First-principles data

According to DFT-PBEsol, RuNbO4 [Cmmm, No. 65] has a net magnetic moment of 0.07 μB/atom.
According to r²SCAN+rVV10, VMoS2Te2 [P-6m2] has a net magnetic moment of 0.20 μB/atom.
At the PBE+U level, Y3MnO6 [Cmc21] shows a net magnetic moment of 0.40 μB/atom.
According to DFT-PBEsol, TiBiRu2O6 [R3, No. 146] ((11-20)-plane biaxial strain: +2%) has a net magnetic moment of 0.09 μB/atom.
At the AM05 level, LaFeTe3 [Pm-3m] shows a net magnetic moment of 0.58 μB/atom.
At the PBE+U level, Cs2EuAs5 [Cmc2_1, No. 36] shows a net magnetic moment of 0.00 μB/atom.
At the DFT-PBEsol level, CrCoSn2 [P2/m, No. 10] shows a net magnetic moment of 0.59 μB/atom.
At the DFT-PBE level, VFe5Sn2Ge2 [Cm, No. 8] shows a net magnetic moment of 0.87 μB/atom.